DFT results

When PtZrSi (013) (space group Pnma, No. 62) is calculated with r2SCAN, the surface energy is 2.13 J/m2.

When MnAs (space group Fm-3m, No. 225) is calculated with r2SCAN, the energy of formation is -0.40 eV/atom. Experiment gives MnAs (P63/mmc) a formation enthalpy of -14 kcal/mol, or -0.304 eV/atom (298 K).

We ran G0W0@r2SCAN on ScGeTe3 (space group R-3, No. 148) (start: r²SCAN, carriers: electrons) and found that its electron mass by G0W0, in the lightest direction is 0.44 mₑ, its assured density-of-states mass of the electrons by G0W0 is 2.98 mₑ, its complexity factor of the electrons by G0W0 is 9.5 and its assured complexity factor of the electrons by G0W0 is 9.5.

We ran a search for surface states (r2SCAN) on Mg2CdZn2S5 (space group C2) (remark: may differ on a face or cut of like energy) and found that its calculated reach of empty surface states into the gap is 0.00 eV, its calculated reach of filled surface states into the gap is 0.06 eV and its calculated part of the gap that surface states fill is 0.06 eV.

When NiCoN (space group P4/mmm) is calculated with r2SCAN, the net moment is 0.00 μB/atom.

We ran r2SCAN+rVV10 on Ta9W (space group Cmmm) and found that its net moment is 0.00 μB/atom.

We ran HSE06+D3 on ZnCd2MgTe4 (space group I-4, No. 82) and found that its calculated least direct gap is 2.27 eV, its calculated band gap with spin-orbit coupling is 1.98 eV, its density is 5.43 g/cm³ and its energy above competing phases is 22 meV/atom.

We ran r2SCAN on the (110) surface of Na3CrO4 (space group Pmn21) and found that its surface energy is 0.40 J/m2.

When the (0001) surface of Pd5Te (space group P-62m) is calculated with r2SCAN, the adsorption energy of whole CH4 in r2SCAN is -0.13 eV.

We ran the study of adsorption in BEEF-vdW (on RPBE's structures) on Ti2CN (100) (space group I41/amd, No. 141) and found that its spread of the adsorption energy of H over BEEF-vdW's ensemble is 0.11 eV.

When Sc2Pd2Se3 (space group R-3m, No. 166) is calculated with r2SCAN, the volume is 19.7 Å³/atom.

We ran r2SCAN+rVV10 on Hf6C5As2 (space group R-3m, No. 166) and found that its net moment is 0.00 μB/atom.

When ReW16MnS36 (space group Pm, No. 6) is calculated with r2SCAN+rVV10, the energy of formation is -0.86 eV/atom.

We ran r2SCAN on Pt3Mo (space group C2/m, No. 12) and found that its energy of formation is -0.31 eV/atom.

We ran r2SCAN on Ti4Fe3Cd2 (space group I4/mmm) (remark: the magnetic order is undecided) and found that its largest atomic moment is 1.73 μB, its magnetisation is 0.00 T and its size of the spin polarisation at Fermi level is 0.00 %.

We ran r2SCAN+rVV10 on Cd12Hg2GdLiS16 (space group Cm, No. 8) and found that its energy of formation is -0.84 eV/atom.

We ran the study of a magnetic slab (r2SCAN) on Mn2SbTe (space group I-42d) and found that its calculated gap in the insulating spin channel at the face is 1.27 eV.

We ran r2SCAN+rVV10 on In4TiSe4S4 (space group R3m) and found that its energy of formation is -0.84 eV/atom.

We ran r2SCAN+rVV10 on ScTe (space group P-3m1, No. 164) and found that its mean surface energy of the equilibrium shape is 0.73 J/m², its share of the equilibrium shape on its main form of face is 50 %, its flatness of the equilibrium shape is 1, its elongation of the equilibrium shape is 1.16, its sphericity of the equilibrium shape is 0.90 and its formation energy of a 5 nm particle is -1.173 eV per atom.

When Pt3SrO6 (space group C2/m, No. 12) is calculated with r2SCAN, the net moment is 0.00 μB/atom.

When Ag2BaGeS4 (space group I-42m, No. 121) is calculated with r2SCANh, the energy of formation is -0.97 eV/atom.

When V2MgO6 (space group C2/m, No. 12) is calculated with r2SCAN, the electronic permittivity by r2SCAN is 3.89.

When Al5LiSb4Te2 (space group C2, No. 5) is calculated with r2SCAN+rVV10, the volume is 29.2 Å³/atom.

We ran HSE06 on LaP (space group P63/mmc, No. 194) and found that its net moment is 0.00 μB/atom.

When CdPb3I8 (space group P63mc, No. 186) is calculated with HSE06+D3, the calculated least direct gap is 3.26 eV, the density is 6.23 g/cm³ and the energy above competing phases is 10 meV/atom.

We ran HSE06 on Be4NaP3 (space group Cmcm, No. 63) and found that its calculated band gap is 1.27 eV.

When CrAlBeO4 (space group P4122, No. 91) is calculated with r2SCAN, the density is 4.26 g/cm³, the energy above competing phases is 65 meV/atom and the cohesive energy is 6.03 eV/atom.

When TaLu2S6 (space group P-31m, No. 162) is calculated with r2SCAN+D4, the bulk modulus is 36 GPa.

We ran PBEsol on BaIrTe2 (space group P4/nmm) and found that its bulk modulus is 52 GPa.

We ran r2SCAN on Nb8Al7MgSr15KO48 (space group R3m, No. 160) and found that its Young's modulus is 267 GPa.

We ran r2SCAN on Pt2Hf7N6 (space group P-3m1) and found that its bulk modulus is 240 GPa.

We ran r2SCAN on Ga3AgMg6 (010) (space group P21/m, No. 11) and found that its surface energy is 0.61 J/m2.